Simulation summary

TASK run on O vacancy near the interface of amorphous HfO2 on single-layer WSe2, site in the amorphous HfO2 film, 6.3 Å off interface 1, CN = 3 (Hf) (remark: one site in one model; shallow levels aren't counted; a nearby site is lower; a lower state of another sort isn't counted; includes a wider rearrangement of the stack; a lower structure may be missing) finished: stable charge across the gap of monolayer WSe2 = 2 e